First-principles data

| Crystal | Space group | Theory | Remark | Net magnetic moment [μB per atom] |
|---|---|---|---|---|
| CsPaO3 | Pm-3m | DFT-PBE | - | 0.0 |
| Mg2NCl | R3m | DFT (r2SCAN) | - | 0.0 |
| Fe2OCl4 | C2/m | r2SCAN+U+rVV10 | - | 0.0 |
| Ho9Tl7 | I-42m | DFT-PBE | 4f moments left out | 0.0 |
| CoO(OH) | Cmc2_1 | HSE06+D3 | - | 0.0 |
| Mn2NF | I-42d | r2SCAN+U | - | 0.0 |
| NaSbSe2 | Cc | DFT (r2SCAN) | - | 0.0 |
| Tl2PbMgTe4 | I-42m | r2SCAN+rVV10 | - | 0.0 |
| Zr2Ti3ZnSb3 | P6_3/mcm | DFT-PBE | - | 0.0 |
| SrCdO2 | R-3m | DFT (r2SCAN) | - | 0.0 |
| PSF3 | P-3m1 | r2SCAN+D4 | - | 0.0 |
| B2O3 | P6_3/m | r2SCAN+rVV10 | - | 0.0 |
| PdPtI4 | P2_1 | rev-vdW-DF2 | - | 0.0 |
| Bi2CoCrO6 | R3 | DFT (r2SCAN) | - | 0.3 |
| NaScGe2O6 pyroxene | - | DFT-PBE | - | 0.0 |
| MgS | P3m1 | DFT (r2SCAN) | - | 0.0 |